First-principles data

Compound, Case, Method, dNN(Mn–C) at q = 0 [Å]
3C-silicon carbide, manganese in an interstitial position (Mn_i), DFT-HSE06, 1.91